Task: estimate the LAK result for a neutral Mg vacancy in Mg2SiTe4 (space group I-42m) (56-atom cell, from the pure elements) (remark: doubtful: it includes the strain energy of another functional's geometry).
Answer: formation energy 3.62 eV

Q: What does LDA give for a neutral Al vacancy (site 1 of 3) in AgAl6 (space group I4/mmm) (35-atom cell, Ag-rich)?
A: The formation energy is 0.64 eV.

Q: What does PET-MAD-S 1.6 (machine-learned potential) give for a neutral Mg vacancy (site 2 of 2) in Mg2YSi2 (space group P4/mmm) (30-atom cell, from the pure elements)?
A: The formation energy is 0.66 eV.

Task: estimate the r²SCAN result for a neutral vanadium-on-Al antisite in V₂AlN (space group R3̄m) (28 atoms per supercell, pure elements as reference).
Answer: formation energy -0.35 eV

Q: What does r²SCAN give for neutral Vac_{Y} (3-fold site) in Y₅Ga₂Sn (space group Fmmm) (32 atoms per supercell, pure elements as reference)?
A: The formation energy is 2.21 eV.

Task: estimate the r²SCAN result for neutral Br_{S} in Cs₂NbSBr₅ (space group I4mm) (36 atoms per supercell, pure elements as reference).
Answer: formation energy -0.51 eV

Q: What does HSE06 give for neutral Vac_{Al} (6-fold site) in Ir₂Al₃ (space group P3̄m1) (45-site supercell, μ_Al at the Al-rich limit) (remark: doubtful: it includes the strain energy of another functional's geometry)?
A: The formation energy is 3.55 eV.

Task: estimate the r²SCAN+SOC result for neutral Vac_{Ta} (6-fold site) in Ti₃Ta₃C₄Si₂ (space group P3̄m1) (48 atoms per supercell, pure elements as reference) (remark: doubtful: it includes the strain energy of another functional's geometry).
Answer: formation energy 5.72 eV

Q: What does PET-MAD-S 1.6+D3(BJ) (machine-learned potential) give for a neutral S vacancy (3-fold site) in GaSeS (space group P1) (36-atom cell, from the pure elements)?
A: The formation energy is 2.87 eV.

Task: estimate the r²SCAN+SOC result for a neutral Se vacancy in AgPbSeF (space group P4/nmm) (32-atom cell, from the pure elements) (remark: doubtful: it includes the strain energy of another functional's geometry).
Answer: formation energy 2.06 eV

Q: What does r²SCAN+SOC give for neutral Cuᵢ in SrCaPb₂Te₄ (space group P2/m) (32 atoms per supercell, pure elements as reference) (remark: doubtful: it includes the strain energy of another functional's geometry)?
A: The formation energy is 1.60 eV.

Task: estimate the HSE06 result for neutral Vac_{Te} in TiTe (space group I4₁md) (36-site supercell, μ_Ti at the Ti-rich limit) (remark: doubtful: it includes the strain energy of another functional's geometry).
Answer: formation energy 2.70 eV

Task: estimate the PET-OMAD-S (machine-learned potential) result for neutral Al_{Co} in CoAl₃ (space group P6₃/mmc) (32-site supercell, μ_Al at the Al-rich limit).
Answer: formation energy 2.02 eV

Task: estimate the HSE06 result for neutral Vac_{Ta} in NaBaTa₂O₆ (space group Cmmm) (30 atoms per supercell, pure elements as reference) (remark: doubtful: it includes the strain energy of another functional's geometry).
Answer: formation energy 10.08 eV

Task: estimate the HSE06 result for neutral Auᵢ in Sr₃Au₄Al₂ (space group C2/m) (27 atoms per supercell, pure elements as reference) (remark: doubtful: it includes the strain energy of another functional's geometry).
Answer: formation energy 0.42 eV

Task: estimate the PET-OMat-S (machine-learned potential) result for neutral Vac_{Ti} in Zr₂TiS₆ (space group P3̄m1) (36 atoms per supercell, pure elements as reference) (remark: doubtful: it includes the strain energy of another functional's geometry).
Answer: formation energy 7.35 eV

Q: What does LDA give for neutral Oᵢ in Ag₃AuS₂ (space group C2/c) (24 atoms per supercell, pure elements as reference) (remark: doubtful: it includes the strain energy of another functional's geometry)?
A: The formation energy is -0.91 eV.

Task: estimate the HSE06 result for neutral Vac_{Fe} (11-fold site) in FeNiB (space group Pmma) (36 atoms per supercell, pure elements as reference) (remark: doubtful: it includes the strain energy of another functional's geometry).
Answer: formation energy 1.43 eV

Task: estimate the MACE-MPA-0 (machine-learned potential) result for a neutral Ti vacancy in ScTiN (space group Pnma) (24-atom cell, from the pure elements).
Answer: formation energy 2.34 eV

Q: What does r²SCAN+SOC give for neutral Vac_{Mo} in Ta₂Mo (space group I4/mmm) (27-site supercell, μ_Ta at the Ta-rich limit)?
A: The formation energy is 2.58 eV.

Q: What does HSE06 give for neutral Vac_{Si} in Sr₂MnSi₂O₇ melilite (48 atoms per supercell, pure elements as reference) (remark: doubtful: it includes the strain energy of another functional's geometry)?
A: The formation energy is 11.56 eV.

Q: What does SevenNet-0 (machine-learned potential) give for neutral Vac_{In} (site 2 of 2) in In₂Ga₅PAs₆ (space group R3m) (42 atoms per supercell, pure elements as reference)?
A: The formation energy is 1.48 eV.

Q: What does HSE06 give for a neutral H interstitial in β-KSiH3 (space group Pnma) (40-atom cell, from the pure elements)?
A: The formation energy is 0.95 eV.

Task: estimate the PBEsol result for neutral Vac_{As} (next to 3 Au and 6 Ca) in CaAuAs (space group P31m) (27 atoms per supercell, pure elements as reference).
Answer: formation energy 2.39 eV

Q: What does HSE06 give for neutral Oᵢ in BaSrSe₂O₆ (space group R3̄) (30 atoms per supercell, pure elements as reference)?
A: The formation energy is -0.87 eV.

Q: What does TM give for neutral Hᵢ in In₆AlAs₆Sb (space group R3m) (42 atoms per supercell, pure elements as reference) (remark: doubtful: it includes the strain energy of another functional's geometry)?
A: The formation energy is 0.68 eV.

Task: estimate the PET-OMAD-S (machine-learned potential) result for neutral Vac_{Ga} (next to 2 Ga) in Sr₃PdGa₃ (space group P1̄) (28 atoms per supercell, pure elements as reference).
Answer: formation energy 1.18 eV

Q: What does r²SCAN give for neutral Vac_{Al} (12-fold site) in CrCoAl₅ (space group P4/mmm) (28 atoms per supercell, pure elements as reference) (remark: doubtful: it includes the strain energy of another functional's geometry)?
A: The formation energy is 1.42 eV.

Task: estimate the HSE06 result for neutral Vac_{Pt} in PtPdAgB (space group R3m) (28 atoms per supercell, pure elements as reference) (remark: doubtful: it includes the strain energy of another functional's geometry).
Answer: formation energy 1.71 eV

Q: What does PBEsol give for a neutral Zn-on-Hg antisite (site 2 of 3) in CdHg3Zn3Te7 (space group R3m) (42-atom cell, from the pure elements)?
A: The formation energy is -0.54 eV.

Q: What does LDA give for neutral Asᵢ in BaSbAsO₆ (space group P312) (27 atoms per supercell, pure elements as reference) (remark: doubtful: it includes the strain energy of another functional's geometry)?
A: The formation energy is 2.97 eV.

Q: What does HSE06 give for neutral Vac_{Rh} in LaRh₂CoGa₄ (space group R3̄m) (32 atoms per supercell, pure elements as reference) (remark: doubtful: it includes the strain energy of another functional's geometry)?
A: The formation energy is 2.15 eV.